At the r²SCAN level, BaRh (Pnma) shows a unscreened plasma energy of free electrons of 1.82 eV, a least unscreened plasma energy over polarisations of 0.70 eV, a lowest plasmon of 8.34 eV, a sunlight absorbed by an opaque piece of 50 %, a daylight through a 10 nm film of 27 % and a width of hyperbolic range of 0.21 eV.
At the r²SCAN level, orthorhombic Pd₅Cu₂Ga (Pbam, no. 55) shows a unscreened plasma energy of free electrons of 4.40 eV, a least unscreened plasma energy over polarisations of 4.00 eV, a plasmonic quality −ε1/ε2 at 633 nm of 0.46, a sunlight absorbed by an opaque piece of 34 %, a daylight through a 10 nm film of 27 % and a width of hyperbolic range of 0.00 eV.
At the r²SCAN level, tetragonal Sc₂TaPt₉ (P4/mmm, no. 123) shows a unscreened plasma energy of free electrons of 3.10 eV, a least unscreened plasma energy over polarisations of 2.95 eV, a lowest plasmon of 12.42 eV, a sunlight absorbed by an opaque piece of 44 %, a daylight through a 10 nm film of 11 % and a width of hyperbolic range of 0.00 eV.
According to r²SCAN, orthorhombic Sc₃Pd₄Ge₄ (Immm, no. 71) has a unscreened plasma energy of free electrons of 2.98 eV, a least unscreened plasma energy over polarisations of 2.34 eV, a lowest plasmon of 16.20 eV, a sunlight absorbed by an opaque piece of 49 %, a daylight through a 10 nm film of 23 % and a width of hyperbolic range of 0.00 eV.
At the r²SCAN level, monoclinic MgRhAu (Cm, no. 8) shows a unscreened plasma energy of free electrons of 4.77 eV, a least unscreened plasma energy over polarisations of 4.39 eV, a plasmonic quality −ε1/ε2 at 633 nm of 0.23, a sunlight absorbed by an opaque piece of 37 %, a daylight through a 10 nm film of 27 % and a width of hyperbolic range of 0.00 eV.
At the r²SCAN level, orthorhombic Sr₃Sc₂In₉ (Immm, no. 71) shows a unscreened plasma energy of free electrons of 2.78 eV, a least unscreened plasma energy over polarisations of 2.63 eV, a lowest plasmon of 11.34 eV, a sunlight absorbed by an opaque piece of 43 %, a daylight through a 10 nm film of 21 % and a width of hyperbolic range of 0.00 eV.
At the r²SCAN level, Y3Mg3CuAg2 (P-62m) shows a unscreened plasma energy of free electrons of 3.84 eV, a least unscreened plasma energy over polarisations of 3.23 eV, a lowest plasmon of 11.59 eV, a plasmonic quality −ε1/ε2 at 633 nm of 0.76, a sunlight absorbed by an opaque piece of 33 % and a daylight through a 10 nm film of 33 %.
At the r2SCAN+rVV10 level, rhombohedral BaSn₃As₃ (R3̄, no. 148) shows a unscreened plasma energy of free electrons of 1.84 eV, a least unscreened plasma energy over polarisations of 0.68 eV, a lowest plasmon of 12.60 eV, a sunlight absorbed by an opaque piece of 63 %, a daylight through a 10 nm film of 41 % and a width of hyperbolic range of 0.16 eV.
At the r²SCAN level, cubic Ti₃PtN (Pm3̄m, no. 221) shows a unscreened plasma energy of free electrons of 3.60 eV, a lowest plasmon of 11.75 eV, a sunlight absorbed by an opaque piece of 46 %, a daylight through a 10 nm film of 22 % and a mean interband ε2 from 800 to 2500 nm of 29.
At the r²SCAN level, MgIn2Ga6 (P6/mmm) shows a unscreened plasma energy of free electrons of 6.90 eV, a least unscreened plasma energy over polarisations of 6.75 eV, a lowest plasmon of 12.81 eV, a plasmonic quality −ε1/ε2 at 633 nm of 0.45, a sunlight absorbed by an opaque piece of 23 % and a daylight through a 10 nm film of 11 %.
According to r²SCAN, Zr2Pd2Ag (P4/mbm) has a unscreened plasma energy of free electrons of 3.66 eV, a least unscreened plasma energy over polarisations of 3.51 eV, a lowest plasmon of 11.49 eV, a sunlight absorbed by an opaque piece of 44 %, a daylight through a 10 nm film of 26 % and a width of hyperbolic range of 0.00 eV.
According to r²SCAN, monoclinic CaIn₂Sn₆ (C2/m, no. 12) has a unscreened plasma energy of free electrons of 5.74 eV, a least unscreened plasma energy over polarisations of 4.77 eV, a lowest plasmon of 12.63 eV, a plasmonic quality −ε1/ε2 at 633 nm of 1.1, a sunlight absorbed by an opaque piece of 19 % and a daylight through a 10 nm film of 13 %.
According to r²SCAN, cubic La₃CoIn (Pm3̄m, no. 221) has a unscreened plasma energy of free electrons of 4.14 eV, a lowest plasmon of 10.42 eV, a plasmonic quality −ε1/ε2 at 633 nm of 0.02, a sunlight absorbed by an opaque piece of 42 %, a daylight through a 10 nm film of 26 % and a mean interband ε2 from 800 to 2500 nm of 34.
According to r²SCAN, monoclinic Mg₆In₅Ge (P2/m, no. 10) has a unscreened plasma energy of free electrons of 7.67 eV, a least unscreened plasma energy over polarisations of 7.24 eV, a lowest plasmon of 11.96 eV, a plasmonic quality −ε1/ε2 at 633 nm of 0.71, a sunlight absorbed by an opaque piece of 17 % and a daylight through a 10 nm film of 15 %.
At the r²SCAN level, shandite Rh₃Tl₂S₂ shows a unscreened plasma energy of free electrons of 2.96 eV, a least unscreened plasma energy over polarisations of 2.87 eV, a lowest plasmon of 13.77 eV, a plasmonic quality −ε1/ε2 at 633 nm of 0.22, a sunlight absorbed by an opaque piece of 49 % and a daylight through a 10 nm film of 36 %.
According to r²SCAN, orthorhombic Pd₅AuZn₆ (Cmmm, no. 65) has a unscreened plasma energy of free electrons of 7.18 eV, a least unscreened plasma energy over polarisations of 6.17 eV, a plasmonic quality −ε1/ε2 at 633 nm of 0.98, a sunlight absorbed by an opaque piece of 30 %, a daylight through a 10 nm film of 43 % and a width of hyperbolic range of 0.00 eV.
At the r²SCAN level, tetragonal Ta₄VMo₅ (P4/mmm, no. 123) shows a unscreened plasma energy of free electrons of 7.61 eV, a least unscreened plasma energy over polarisations of 7.15 eV, a lowest plasmon of 11.65 eV, a plasmonic quality −ε1/ε2 at 633 nm of 0.11, a sunlight absorbed by an opaque piece of 34 % and a daylight through a 10 nm film of 22 %.
According to r²SCAN, monoclinic PtAuSb (C2/m, no. 12) has a unscreened plasma energy of free electrons of 5.97 eV, a least unscreened plasma energy over polarisations of 5.31 eV, a plasmonic quality −ε1/ε2 at 633 nm of 0.55, a sunlight absorbed by an opaque piece of 30 %, a daylight through a 10 nm film of 21 % and a width of hyperbolic range of 0.00 eV.
According to r2SCAN+rVV10, tetragonal Ba₂IrN (P4/mmm, no. 123) has a unscreened plasma energy of free electrons of 3.71 eV, a least unscreened plasma energy over polarisations of 2.49 eV, a lowest plasmon of 6.22 eV, a sunlight absorbed by an opaque piece of 56 %, a daylight through a 10 nm film of 39 % and a width of hyperbolic range of 0.00 eV.
According to r²SCAN, Zr3AuC (Cmcm) has a unscreened plasma energy of free electrons of 3.01 eV, a least unscreened plasma energy over polarisations of 2.46 eV, a lowest plasmon of 15.10 eV, a plasmonic quality −ε1/ε2 at 633 nm of 0.14, a sunlight absorbed by an opaque piece of 46 % and a daylight through a 10 nm film of 33 %.
According to r²SCAN, orthorhombic Sc₂Pt₄Al₃ (Cmce, no. 64) has a unscreened plasma energy of free electrons of 3.13 eV, a least unscreened plasma energy over polarisations of 2.71 eV, a lowest plasmon of 17.30 eV, a plasmonic quality −ε1/ε2 at 633 nm of 0.13, a sunlight absorbed by an opaque piece of 43 % and a daylight through a 10 nm film of 29 %.
According to r²SCAN, tetragonal BaCu₄Se₄ (I4/m, no. 87) has a unscreened plasma energy of free electrons of 2.49 eV, a least unscreened plasma energy over polarisations of 2.11 eV, a lowest plasmon of 1.43 eV, a width of clear window above plasmon of 0.00 eV, a sunlight absorbed by an opaque piece of 67 % and a daylight through a 10 nm film of 75 %.
At the r²SCAN level, orthorhombic La₂Ga₃Si (Pmm2, no. 25) shows a unscreened plasma energy of free electrons of 3.50 eV, a least unscreened plasma energy over polarisations of 3.09 eV, a lowest plasmon of 13.55 eV, a plasmonic quality −ε1/ε2 at 633 nm of 0.15, a sunlight absorbed by an opaque piece of 49 % and a daylight through a 10 nm film of 31 %.
According to r²SCAN, tetragonal Ba₂MgAg₄Al₃ (P4̄m2, no. 115) has a unscreened plasma energy of free electrons of 4.01 eV, a least unscreened plasma energy over polarisations of 3.86 eV, a lowest plasmon of 8.97 eV, a plasmonic quality −ε1/ε2 at 633 nm of 0.70, a sunlight absorbed by an opaque piece of 33 % and a daylight through a 10 nm film of 33 %.
At the r²SCAN level, hexagonal Ni₅Pt (P6̄2m, no. 189) shows a unscreened plasma energy of free electrons of 5.72 eV, a least unscreened plasma energy over polarisations of 5.58 eV, a plasmonic quality −ε1/ε2 at 633 nm of 0.70, a sunlight absorbed by an opaque piece of 27 %, a daylight through a 10 nm film of 19 % and a width of hyperbolic range of 0.00 eV.
At the r²SCAN level, LaNi2Al2 (P4/nmm) shows a unscreened plasma energy of free electrons of 4.04 eV, a least unscreened plasma energy over polarisations of 2.58 eV, a lowest plasmon of 13.55 eV, a plasmonic quality −ε1/ε2 at 633 nm of 0.43, a sunlight absorbed by an opaque piece of 37 % and a daylight through a 10 nm film of 30 %.
According to r²SCAN, Ba2Cu4BiSb3 (P-4m2) has a unscreened plasma energy of free electrons of 4.46 eV, a least unscreened plasma energy over polarisations of 2.24 eV, a lowest plasmon of 11.96 eV, a sunlight absorbed by an opaque piece of 49 %, a daylight through a 10 nm film of 32 % and a width of hyperbolic range of 0.27 eV.
According to r²SCAN, orthorhombic YZn₂Sn₂ (Cmcm, no. 63) has a unscreened plasma energy of free electrons of 4.82 eV, a least unscreened plasma energy over polarisations of 3.28 eV, a lowest plasmon of 13.72 eV, a plasmonic quality −ε1/ε2 at 633 nm of 0.15, a sunlight absorbed by an opaque piece of 33 % and a daylight through a 10 nm film of 14 %.
At the r²SCAN level, tetragonal TiNi₆Sn (P4/mmm, no. 123) shows a unscreened plasma energy of free electrons of 2.47 eV, a least unscreened plasma energy over polarisations of 2.42 eV, a lowest plasmon of 15.12 eV, a plasmonic quality −ε1/ε2 at 633 nm of 0.32, a sunlight absorbed by an opaque piece of 35 % and a daylight through a 10 nm film of 17 %.
At the r²SCAN level, orthorhombic Ti₃Nb₂Ir (Cmmm, no. 65) shows a unscreened plasma energy of free electrons of 4.07 eV, a least unscreened plasma energy over polarisations of 3.78 eV, a lowest plasmon of 11.48 eV, a sunlight absorbed by an opaque piece of 36 %, a daylight through a 10 nm film of 15 % and a width of hyperbolic range of 0.00 eV.
At the r²SCAN level, hexagonal CaMgAu (P6̄2m, no. 189) shows a unscreened plasma energy of free electrons of 4.41 eV, a least unscreened plasma energy over polarisations of 4.19 eV, a lowest plasmon of 9.24 eV, a plasmonic quality −ε1/ε2 at 633 nm of 1.0, a sunlight absorbed by an opaque piece of 26 % and a daylight through a 10 nm film of 37 %.
At the r²SCAN level, CaPt2Ge2 (P4/nmm) shows a unscreened plasma energy of free electrons of 4.88 eV, a least unscreened plasma energy over polarisations of 2.03 eV, a lowest plasmon of 15.01 eV, a plasmonic quality −ε1/ε2 at 633 nm of 0.85, a sunlight absorbed by an opaque piece of 34 % and a daylight through a 10 nm film of 38 %.